First-principles data

* electron-impact cracking of MoClI gas to MoI⁺ + Cl + 2e⁻: PBE0-D3(BJ)//ωB97X-D3(BJ) (remark: not checked against measurements) thermochemical threshold E_th(0 K) 11.64 eV